First-principles data

Compound & Space group & Case & Functional & Remark & Result \\
\hline
Si7C5Ge2 & Imm2 & - & GGA-PBEsol & - & density of states within about 0.4 eV of the Fermi level 0.115 states/eV per atom \\
Y$_{2}$Cu$_{2}$O$_{5}$ & C2/m, monoclinic & (100) facet, thickness t = 17.2 Å & HSE & doubtful: it includes the strain energy of another functional's geometry & surface energy 0.70 J/m² \\
CoCuSn4 & P4/mmm & Mn substituting for Cu, 1 in 4 & GGA-PBEsol & - & substitution energy 0.34 eV \\
Zr$_{6}$IrBiSb & P$\bar{6}$, hexagonal & - & r²SCAN & - & density 8.873 g/cm³; mean distance to the nearest neighbour 2.866 Å; lattice constant a 7.929 Å; lattice constant c 3.679 Å; mean distance from Sb to its 9 nearest neighbours 3.008 Å; mean distance from Bi to its 9 nearest neighbours 3.070 Å \\